Computed values

Crystal, Symmetry, Case, Theory, Remark, Result
"a-HfO2 carrying 6.7 OH nm⁻², 5.0 nm⁻² of which were then replaced by Cl", -, "recoil ejection of HfCl from the surface, outward normal recoil of the entire HfCl group, E = 13.25 eV (3 Hf-O + 2 Hf-Cl bonds to the substrate, Hf depth 2.36 Å from the topmost atom), 1.19 nm² lateral cell, 0 K, 1 trajectory, ejected fragment = kicked atoms + ligands carried along − any that split off", r2SCAN molecular dynamics, "may be off, as the trajectory didn't conserve energy well; a learned potential made the glass", kinetic energy of the departing fragment along the normal (at 14.8 fs) 11.68 eV; kinetic energy of the departing fragment along the normal (at 32.8 fs) 8.15 eV; kinetic energy of the departing fragment along the normal (at 52.3 fs) 5.04 eV; kinetic energy of the departing fragment along the normal (at 79.23 fs) 2.87 eV; kinetic energy of the departing fragment along the normal (at 115.23 fs) 1.87 eV; kinetic energy of the departing fragment along the normal (at 154.23 fs) 1.73 eV
amorphous indium gallium zinc oxide with an atomic ratio of In:Ga:Zn = 5:1:3, -, "O atom (neighbours Ga at 1.81 Å (which has 4 O), In at 2.10 Å (6 O), In at 2.27 Å (5 O); 3.37 Å from the defect) at an O vacancy (charge 0; the missing O was bonded to 4 In; nearest metals In at 1.8 Å, In at 1.9 Å, In at 1.9 Å, In at 3.6 Å and In at 3.7 Å)", r²SCAN, not checked against measurements; a learned potential made the glass; with the core hole its sign may differ, initial-state O 1s binding-energy shift (relative to its element's mean in the defect-free film) -0.49 eV; initial-state O 1s binding-energy shift (relative to the same atom without the defect) -0.66 eV
product complex of the gas-phase silylation Ir(EtCp)(CO)2 + SiH4 → Ir(SiH3)(CO)2 + EtCpH, -, singlet; EtCpH: 1-ethylcyclopentadiene, ωB97X-D3(BJ), -, Ir-C distance (bond that the reaction breaks) 2.17 Å; Ir-C Mayer bond order (bond that the reaction breaks) 2.06; H-Si distance (bond that the reaction breaks) 2.97 Å; H-Si Mayer bond order (bond that the reaction breaks) 0.00; Ir-Si distance (bond that the reaction forms) 2.40 Å; Ir-Si Mayer bond order (bond that the reaction forms) 0.80
amorphous indium gallium zinc oxide with an atomic ratio of In:Ga:Zn = 2:1:2, -, "In atom (bonded to 6 O; to 5 O without the defect; 3.82 Å from the defect) at interstitial H (charge -1; as a hydroxyl; nearest metals In at 2.6 Å, Zn at 2.6 Å, Zn at 2.6 Å, In at 2.7 Å and In at 2.8 Å)", r²SCAN, "not checked against measurements; a learned potential made the glass; it may ionize in a larger cell; metals trap two of the electrons, and in HSE06 such forms are almost never as stable as charge +1; without the cell's charged background, about 0.2 eV higher per unit of positive charge; with the core hole its sign may differ", initial-state In 1s binding-energy shift (relative to its element's mean in the defect-free film) 0.19 eV; initial-state In 1s binding-energy shift (relative to the same atom without the defect) 0.05 eV
amorphous indium hafnium oxide (In:Hf = 5:1 in atomic ratio) with interstitial hydrogen, -, "mean over sites, EF = E_CBM, vs. ½H2", HISS, "a learned potential made the glass; not checked against measurements; some of its traps are shallow in r2SCAN, and may ionise in a larger cell", formation energy (charge -1) 0.37 eV
the gas-phase dissociative ionization e⁻ + Sc(OH)(OEt)2 → Sc(OEt)2 + OH⁺ + 2 e⁻, -, -, ωB97M-V//ωB97X-D3(BJ), not checked against measurements, thermochemical threshold energy at 0 K 18.37 eV
OH-terminated amorphous InGaZnO4 (6.9 OH nm⁻²), -, "band of the O-H stretch of hydrogen-bonded OH bonded to In and Zn (one mode per cell) at the reacting site before the step O-H* + O-SiH2(NHtBu)* → (O)2SiH2* + tBuNH2 (earlier: SiH2(NHtBu)2 binds at O-H and loses NHtBu as tBuNH2), cell area 1.2 nm²", rev-vdW-DF2, "not checked against measurements; one small patch, and a learned potential made the glass", "infrared intensity (per cell, field normal to the surface) 7.9 km/mol"
a-GeSe, -, "reaction Ge-Ge + H2S → Ge-SH + H-Ge of one molecule with one Ge-Ge bond, at one 2.59 Å Ge–Ge bond selected for a low-lying TS, attacked centre linked to 3 Se and 1 Ge, leaving centre to 2 Se and 2 Ge with its back bonds at 95°, 100° and 168° to that bond", r2SCAN+rVV10, a learned potential made the glass; other bonds change too; a higher saddle may lie on the way, zero-point correction to the transition-state energy (relative to the free gas and the empty glass) -0.02 eV
the gas-phase dissociative ionization e⁻ + Nb(tBu)Cl4 → NbCl4 + tBu⁺ + 2 e⁻, -, -, B2GP-PLYP-D3(BJ)//ωB97X-D3(BJ), not checked against measurements, thermochemical threshold energy at 0 K 8.11 eV
clean MgO(100) surface, -, "ordered monolayer of the phosphonic acid C8H19O3P (R-PO(OH)2 → RPO3H* + H*, R = octyl, H* on a surface anion), molecular coverage 3.79 nm⁻², 1 per periodic cell", r2SCAN+rVV10 on rev-vdW-DF2 geometries, this kind of calculation missed its lab check; such changes were mostly too negative, "change in work function on coating (the step in the vacuum level, with no band bending) 1.10 eV"
Ta5N6, #193, nitrogen-site cadmium (Cd_N), r²SCAN, not checked against measurements; the ideal crystal is unstable in this method, solution energy (against bulk Cd and N2) 5.33 eV
Pt (platinum), #225, "free-standing (111) nanofilm (thickness 0.68 nm), 3 atomic planes, ordered array of 7.5 N adatoms per nm² on the upper surface", RPBE on rescaled PBEsol geometries, not checked against measurements, "adsorption energy per N atom (against ½ N2, negative if bound, without zero-point energy) 0.95 eV"
amorphous In-Zn oxide (In:Zn = 1:5), -, "Zn atom (bonded to 4 O; 1.92 Å from the defect) at an O vacancy (charge +2; the missing O was bonded to 4 Zn; nearest metals Zn at 1.9 Å, Zn at 2.2 Å, Zn at 2.5 Å, Zn at 2.5 Å and Zn at 3.3 Å)", HSE06 on r2SCAN geometries, such values missed their lab check; a learned potential made the glass, quadrupole coupling C_Q of ⁶⁷Zn -18.1 MHz
bond scission in MoCl3* yielding MoCl2* + Cl* on Si-terminated Mo3Si(110) after adsorption of an additional 17.7 Si atoms nm⁻², -, surface cell area 1.35 nm², optB88-vdW//rev-vdW-DF2, this method puts whole depositions too far uphill; the surface itself rearranges; an adsorbed state may be short-lived; the search may have missed a lower arrangement of the layer, reaction energy (each species adsorbed separately) -0.63 eV
"InN (hexagonal, P63mc) with 6.25% Se occupancy on the N site (2.0×10²¹ cm⁻³)", -, "neutral dopants on a regular lattice, r2SCAN cell of the dopant-free crystal, SOC off", TASK on r2SCAN geometries, not checked against measurements, "band velocity relative to the undoped band's (corrected for the array's band folding, at the Fermi surface) 0.99; spectral weight kept by the unfolded band (at the Fermi surface) 87 %; share of the band on Se (at the Fermi surface) 1.5 %; share of the band on the replaced atom before doping (at the Fermi surface) 3.9 %"
Si3N4 (trisilicon tetranitride), -, "knocked-on nitrogen atom, β-Si3N4 structure, on a threefold axis, 3-fold coordinated by Si, 182-atom supercell at 0 K, PKA direction about 3° off a bond axis, pointing toward that neighbour, 3° from the nearest bond direction, 87° from the c axis, impact parameter 0.1 Å with the Si atom 1.7 Å ahead, single trajectory at a PKA energy of 51.4 eV", RPBE on r2SCAN geometries, not checked against measurements, energy stored in the relaxed damage 5.83 eV